Computed values

Crystal; System; Functional; Remark; Result
SiCl2CH3 adsorbed on Co/Si-terminated CoSi(100); -; rev-vdW-DF2; this method missed its lab check; formation energy referenced to gas-phase CH₄, SiH₄, HCl and H₂ -2.86 eV
Ni(C2H5)Cl adsorbed on Al/Ni-terminated NiAl(110); -; r2SCAN+rVV10//rev-vdW-DF2; the same calculation in rev-vdW-DF2 missed its lab check; formation energy relative to Ni(s), CH₄(g), HCl(g) and H₂(g) 0.61 eV
Al(N(CH3)2)Cl adsorbed on Al-terminated γ-TiAl(110); -; RPBE//rev-vdW-DF2; the same calculation in rev-vdW-DF2 missed its lab check; formation energy referenced to solid Al and gas-phase CH₄, NH₃, HCl and H₂ -0.14 eV
AlHCl adsorbate on Cu(111); -; r2SCAN+rVV10//rev-vdW-DF2; the same calculation in rev-vdW-DF2 missed its lab check; energy of formation from Al(s) and HCl(g) -1.97 eV
H interstitial defect in a low-density amorphous InGaZnO₄ network (5.53 g cm⁻³); averaged over sites, EF = CBM, ½H₂ reference; r2SCAN; "a learned potential made the glass; not checked against measurements"; "defect formation energy, q = +1 -0.78 eV; ΔEf for q = -1, considering only hydridic H for q = -1 0.98 eV"
SiI₃ on the Sc/Si-terminated ScSi(010) surface (c < a < b setting); -; RPBE//rev-vdW-DF2; "the same calculation in rev-vdW-DF2 missed its lab check; the program warned about an electronic state; some starts fell apart, so it may be short-lived"; formation energy taking HI(g), SiH₄(g) and H₂(g) as reference states -3.76 eV
CH₂NCH₂/t-WSi₂(112) (Si-terminated); -; r2SCAN+rVV10//rev-vdW-DF2; the same calculation in rev-vdW-DF2 missed its lab check; formation energy taking CH₄(g), NH₃(g) and H₂(g) as reference states 1.62 eV
CHCHCCCHO adsorbate on Mo(321); -; rev-vdW-DF2; this method missed its lab check; formation energy taking CH₄(g), H₂O(g) and H₂(g) as reference states 3.32 eV